Calculated properties

| Crystal | Space group | Functional | Result |
|---|---|---|---|
| Pd9TaTi2 | P4/mmm, tetragonal | DFT (r2SCAN) | mean Bader basin volume (Ti) 9.8 Å³; mean Bader basin volume (Ta) 12.9 Å³; mean Bader basin volume (Pd) 16.4 Å³ |
| silver tetracyanoborate | P-43m, cubic | DFT (r2SCAN) | electrons per atom (filled shells, N 2p) 3.6; band centre from the valence band top (filled shells, N 2p) -3.51 eV |
| OSc2Sn2Y2 | I4/mmm, tetragonal | DFT (r2SCAN) | electrons per atom (filled shells, Y 4d) 2.0; band centre from the Fermi level (filled shells, Y 4d) -2.25 eV; electrons per atom (filled shells, Sc 3d) 1.7; band centre from the Fermi level (filled shells, Sc 3d) -2.77 eV; electrons per atom (filled shells, Sn 5s) 1.3; band centre from the Fermi level (filled shells, Sn 5s) -7.96 eV |
| σ-nickel diphosphate | - | r2SCAN+U | net magnetic moment 0.00 μB/atom |
| AuF6Rb | R-3, rhombohedral | DFT (r2SCAN) | gap slope with pressure -19.2 meV/GPa; calculated gap slope with log volume 0.35 eV; calculated least direct gap slope with log volume 0.35 eV; hydrostatic bulk modulus 18.3 GPa |
| SrZnO2 | R-3m | r2SCAN+SOC | valence spin splitting 0.00 meV; valence spin splitting coefficient α 0.00 eV Å; conduction spin splitting 0.00 meV; conduction spin splitting coefficient α 0.00 eV Å |
| Ba3Bi2O6 | I4/mmm, tetragonal | hybrid DFT (HSE06) | calculated least direct gap 1.67 eV; calculated band gap with spin-orbit coupling 1.02 eV; calculated least direct gap with spin-orbit coupling 1.30 eV |
| CaZnV2O6 | P-1 | r2SCAN+U | nearest neighbours (V–O) 1.71 Å; nearest neighbours (Zn–O) 1.93 Å; nearest neighbours (Ca–O) 2.34 Å |
| AlAuZr2 | I4/mmm, tetragonal | DFT (r2SCAN) | nearest neighbours (Zr–Al) 3.00 Å; nearest neighbours (Zr–Au) 3.00 Å |
| Mg3Pd2Sn3 | Cmcm, orthorhombic | DFT (r2SCAN) | resistivity times mean free path along worst axis 26.5 ×10⁻¹⁶ Ω m² |
| ordered Cs1.5Rb0.5ReO4 | C2/m, monoclinic | DFT (r2SCAN) | electrons per atom (filled shells, O 2p) 4.9; band centre from the valence band top (filled shells, O 2p) -5.05 eV |
| AlCaF6In | P312, trigonal | DFT (r2SCAN) | nearest neighbours (Al–F) 1.82 Å; nearest neighbours (Ca–F) 2.25 Å; nearest neighbours (In–F) 2.78 Å |
| AgAuS2 | P21/c, monoclinic | DFT (r2SCAN) | hole mass (along c) 0.48 m_e; hole mass (along b) 0.92 m_e; hole mass (normal to the bc plane) 1.6 m_e |
| AlCo2La | P63/mmc, hexagonal | DFT (r2SCAN) | quadrupole coupling size (Co) 65.8 MHz; highest NQR line (Co) 14.1 MHz; field gradient Vzz (Al) 4.52 ×10²¹ V/m²; field gradient's asymmetry (Al) 0.00; quadrupole coupling size (Al) 16.0 MHz; highest NQR line (Al) 4.80 MHz |
| Ga7La3Pt4 | C2/m, monoclinic | DFT (r2SCAN) | interband ε2 (0.5 eV) 76; interband ε2 (0.75 eV) 60; interband ε2 (1 eV) 47; interband ε2 (1.25 eV) 41; interband ε2 (1.5 eV) 31; interband ε2 (2 eV) 21 |
| Li3NpV2Se6 | P-1 | DFT (r2SCAN) | effective density of valence states at 300 K 6.5e+19 per cm³; distance to the next valence band of its spin 0.12 eV; distance to the valence top of the other spin 0.75 eV |
| KMnCrF6 | P-31c | r2SCAN+U | net magnetic moment 0.89 μB/atom |
| Cu2Mg11O13 | C2/m | r2SCAN shifted to the HSE06 gap | onset of direct absorption at 1 per μm 3.66 eV; calculated onset above band gap 0.05 eV; onset of direct absorption at 10 per μm 3.68 eV; direct absorption at 589 nm 0.00 per μm; efficiency of an ideal solar cell 0.5 μm thick by direct absorption 0.6 % |
| ThCr2Si2-type BaPd2As2 | I4/mmm | DFT (r2SCAN) | density 7.80 g/cm³ |
| Al2Ca5In | I4/mcm, tetragonal | DFT (r2SCAN) | formation energy -0.32 eV/atom |
| Ga2NaTe4Tl | I422, tetragonal | r2SCAN+rVV10 shifted to the HSE06 gap | calculated onset above band gap 0.18 eV; onset of direct absorption at 10 per μm 2.28 eV; direct absorption at 589 nm 4.7 per μm; efficiency of an ideal solar cell 0.5 μm thick by direct absorption 23.9 % |
| GaHfPdPt | F-43m, cubic | DFT (r2SCAN) | states at Fermi level with spin-orbit coupling 0.47 per eV per atom |
| B2Rh9Sn3Y3 | P-62m, hexagonal | DFT (r2SCAN) | formation energy -0.79 eV/atom |
| Rb3VCl6 | C2/c | r2SCAN+U+rVV10 | mean electron effective mass 22.00 m_e |
| HfOsSi | P-62m, hexagonal | DFT (r2SCAN) | bulk modulus 236 GPa |
| Cs2F6RbZn | Fm-3m, cubic | DFT (r2SCAN) | states at the Fermi level 0.65 per eV per atom |
| Ta2Nb5Co6 | R-3m | DFT (r2SCAN) | hydrostatic bulk modulus 159 GPa |
| Ca4Ag2Ga | R-3m | DFT (r2SCAN) | reflectance (450 nm) 45 %; reflectance (550 nm) 66 %; reflectance (633 nm) 75 %; reflectance (650 nm) 75 % |
| SrHgNpBr6 | P312 | r2SCAN+rVV10 | nearest neighbours (Np–Br) 2.78 Å; nearest neighbours (Sr–Br) 3.05 Å; nearest neighbours (Hg–Br) 3.43 Å |
| B3VW | Cmcm, orthorhombic | DFT (r2SCAN) | unscreened plasma energy of free electrons 5.22 eV; least unscreened plasma energy over polarisations 4.16 eV; plasmonic quality −ε1/ε2 at 633 nm 0.40; sunlight absorbed by an opaque piece 35 %; daylight through a 10 nm film 25 %; width of hyperbolic range 0.00 eV |
| Bi2O2S3Sr2 | C2/m, monoclinic | DFT (r2SCAN) | electron density of states mass 0.80 m_e; effective density of conduction states at 300 K 1.8e+19 per cm³; distance to the next conduction band 0.79 eV; hole mass 0.57 m_e; hole density of states mass 0.71 m_e; effective density of valence states at 300 K 1.5e+19 per cm³ |
| Hf4GeC2Bi | P-6m2 | DFT (r2SCAN) | volume 17.0 Å³/atom |